First-principles data

DFT (PBEsol) gives Ca substituting for Sr in SrHfC3N6 (space group R3) (1 in 4) a substitution energy E_sub of 0.10 eV.

DFT (r2SCAN) predicts that a Zn substitutional on B in BaInBO3F2 (space group P-62c, no. 190) (1 in 6) (remark: doubtful: it includes the strain energy of another functional's geometry) has a substitution energy E_sub of 6.69 eV.